Calculations on Sc_Ge in GeSe2 (I-42d, No. 122) (1 out of 10) with revTPSS (remark: doubtful: it includes the strain energy of another functional's geometry) yield a substitution energy of -1.56 eV.

With rev-vdW-DF2, we obtain for Bi_Ge (site 2 of 8) in Ge2Si (P1, No. 1) (1 out of 16) (remark: doubtful: it includes the strain energy of another functional's geometry) a substitution energy of 1.38 eV.

With PET-OMAD-S (machine-learned potential), we obtain for Zn_In (next to 12 Cu, 3 Hf and 1 In) in Hf-Cu-In compound HfCu8In3 (Cm, No. 8) (1 out of 9) a substitution energy of -0.03 eV.

With PBEsol, we obtain for Zn substituting for In in Rb2NaInI4 (P2/m) (1 in 4) a substitution energy of 1.39 eV.

With r2SCAN, we obtain for As_Sn in barium gallium tin hydride (BaGaSnH) (P3m1, No. 156) (1 out of 9) (remark: doubtful) a substitution energy of -0.26 eV.

Calculations on Fe_Pt in Y-Pt-Ag compound Y2PtAg (P4/mmm, No. 123) (1 out of 8) with PBEsol yield a substitution energy of 2.79 eV.

Calculations on Sc_Ag in 3R-InAgO2 (1 out of 7) with PBEsol yield a substitution energy of -2.77 eV.

Calculations on Li_Pd (5-fold site) in Pd2LaSbP (Cmme, No. 67) (1 out of 12) with MACE-MPA-0 (machine-learned potential) yield a substitution energy of 0.35 eV.

With r2SCAN, we obtain for Co substituting for Si (site 3 of 3) in Si4GeSn3 (Pmm2) (1 in 16) a substitution energy of 1.02 eV.

Calculations on Sn_Tl in hafnium thallium carbide (Hf2TlC) (P63/mmc, No. 194) (1 out of 8) with rMS-RPBEl (remark: doubtful: it includes the strain energy of another functional's geometry) yield a substitution energy of -0.67 eV.

With r2SCAN, we obtain for As_Si in yttrium rhodium silicide (YRh4Si2) (P42/mnm, No. 136) (1 out of 8) a substitution energy of 0.42 eV.

Calculations on Bi substituting for Se (site 1 of 3) in WMo3Se6Te2 (Cm) (1 in 12) with HSE06 (remark: doubtful: it includes the strain energy of another functional's geometry) yield a substitution energy of 2.29 eV.

Calculations on Pb_In in Ba-Zn-In compound Ba4ZnIn2 (I4/mmm, No. 139) (1 out of 8) with r2SCAN yield a substitution energy of -0.60 eV.

With r²SCAN+rVV10, we obtain for Pd_Nb in L12 Ru3Nb (1 out of 8) (remark: doubtful) a substitution energy of 2.00 eV.

Calculations on Se_O in sinoite (Si2N2O) (1 out of 12) with HSE06 yield a substitution energy of 4.84 eV.

Calculations on Po substituting for Te (next to 4 Ag and 2 Sb) in Ag3SbTe4 (C2/m) (1 in 12) with r²SCAN+D3(BJ) yield a substitution energy of 0.21 eV.

With PET-OMat-S+D3(BJ) (machine-learned potential), we obtain for Te_I in KRbBrI (P4/mmm, No. 123) (1 out of 8) a substitution energy of 2.55 eV.

Calculations on Br_S (site 2 of 4) in MnSb2S4 (P-1, No. 2) (1 out of 16) with r²SCAN+rVV10 (remark: not the ground state) yield a substitution energy of 0.64 eV.

With PBEsol, we obtain for Hg substituting for In in Mg2InPN4 (Pmn21) (1 in 8) (remark: doubtful) a substitution energy of 2.96 eV.

With r²SCAN+rVV10, we obtain for As_Te in RbCsTeSe (P3m1, No. 156) (1 out of 9) a substitution energy of 1.64 eV.

Calculations on Sn_In in Dy-Cu-In compound DyCu4In (F-43m, No. 216) (1 out of 4) with PET-OMat-S (machine-learned potential) yield a substitution energy of 0.18 eV.

Calculations on P_Se (site 2 of 4) in tantalum selenide (Ta7Se12) (C2/m, No. 12) (1 out of 24) with r²SCAN+D3(BJ) yield a substitution energy of 0.44 eV.

With PBEsol, we obtain for Mg substituting for Bi in Pd6ZnBi (P4/mmm) (1 in 4) a substitution energy of -0.56 eV.

With BEEF-vdW, we obtain for Sn_As (site 2 of 4) in AlGa6As4Sb3 (P1, No. 1) (1 out of 8) (remark: doubtful: it includes the strain energy of another functional's geometry) a substitution energy of 1.12 eV.